Calculated properties

YbBr2 (Pnnm, orthorhombic) was studied in r2SCAN+rVV10, where its B/G equals 2.17, its P-wave velocity V_P equals 2.74 km/s, its shear sound velocity equals 1.47 km/s, its v_m equals 1.64 km/s, its θ_D equals 154 K and its minimum lattice thermal conductivity equals 0.32 W m-1 K-1.
NiPt2Si2 (P-1, triclinic) was studied in r²SCAN (remark: metallic, and in good metals electrons carry most of the heat), where its B/G equals 4.45, its P-wave velocity V_P equals 4.67 km/s, its shear sound velocity equals 1.94 km/s, its v_m equals 2.20 km/s, its θ_D equals 270 K and its minimum lattice thermal conductivity equals 0.81 W m-1 K-1.
BaSrPd4Si2 (P-6m2, hexagonal) was studied in r²SCAN (remark: metallic, and in good metals electrons carry most of the heat), where its B/G equals 3.22, its P-wave velocity V_P equals 3.96 km/s, its shear sound velocity equals 1.86 km/s, its v_m equals 2.09 km/s, its θ_D equals 222 K and its minimum lattice thermal conductivity equals 0.55 W m-1 K-1.
Within r²SCAN, MgHfZr2N4 (P2/m, monoclinic) (remark: metallic, and in good metals electrons carry most of the heat) is found to have a B/G of 1.42, a P-wave velocity V_P of 7.61 km/s, a shear sound velocity of 4.59 km/s, a v_m of 5.07 km/s, a θ_D of 667 K and a minimum lattice thermal conductivity of 1.8 W m-1 K-1.
C24H30N4O6P2 (P-1, triclinic) was studied in r2SCAN+rVV10, where its B/G equals 3.19, its P-wave velocity V_P equals 4.05 km/s, its shear sound velocity equals 1.90 km/s, its v_m equals 2.14 km/s, its θ_D equals 310 K and its minimum lattice thermal conductivity equals 1.0 W m-1 K-1.
Ti2Co2Au (P4/mbm, tetragonal) was studied in r²SCAN (remark: metallic, and in good metals electrons carry most of the heat), where its B/G equals 2.14, its P-wave velocity V_P equals 5.16 km/s, its shear sound velocity equals 2.77 km/s, its v_m equals 3.10 km/s, its θ_D equals 385 K and its minimum lattice thermal conductivity equals 1.0 W m-1 K-1.
Within r2SCAN+rVV10, Ba2ZnAsN (P21/m, monoclinic) is found to have a B/G of 1.89, a P-wave velocity V_P of 3.88 km/s, a shear sound velocity of 2.16 km/s, a v_m of 2.41 km/s, a θ_D of 243 K and a minimum lattice thermal conductivity of 0.52 W m-1 K-1.
Within r²SCAN, Hf2V3Si4 (P21/c) (remark: metallic, and in good metals electrons carry most of the heat) is found to have a B/G of 1.47, a P-wave velocity V_P of 6.66 km/s, a shear sound velocity of 3.98 km/s, a v_m of 4.40 km/s, a θ_D of 537 K and a minimum lattice thermal conductivity of 1.4 W m-1 K-1.
LaAg6Al2 (P4/mmm, tetragonal) was studied in r²SCAN (remark: metallic, and in good metals electrons carry most of the heat), where its B/G equals 3.32, its P-wave velocity V_P equals 3.93 km/s, its shear sound velocity equals 1.82 km/s, its v_m equals 2.05 km/s, its θ_D equals 226 K and its minimum lattice thermal conductivity equals 0.58 W m-1 K-1.
Within r²SCAN, LaNi2Si (P63/mmc, hexagonal) (remark: metallic, and in good metals electrons carry most of the heat) is found to have a B/G of 3.19, a P-wave velocity V_P of 4.84 km/s, a shear sound velocity of 2.27 km/s, a v_m of 2.56 km/s, a θ_D of 294 K and a minimum lattice thermal conductivity of 0.78 W m-1 K-1.
Sr2Ca3As4 (P21/c, monoclinic) was studied in r2SCAN+rVV10, where its B/G equals 1.51, its P-wave velocity V_P equals 4.70 km/s, its shear sound velocity equals 2.79 km/s, its v_m equals 3.08 km/s, its θ_D equals 308 K and its minimum lattice thermal conductivity equals 0.64 W m-1 K-1.
Within r²SCAN, Cs2Ba(O2)2 (I-42d, tetragonal) is found to have a B/G of 2.25, a P-wave velocity V_P of 3.14 km/s, a shear sound velocity of 1.66 km/s, a v_m of 1.85 km/s, a θ_D of 194 K and a minimum lattice thermal conductivity of 0.45 W m-1 K-1.